Simulation summary

- Sr6Sn2NSe (Fm-3m, cubic): r2SCAN+rVV10 mean net atomic charge of Sr from Bader analysis 1.35 e, mean net atomic charge of Sn from Bader analysis -2.23 e, mean net atomic charge of N from Bader analysis -2.04 e, mean net atomic charge of Se from Bader analysis -1.57 e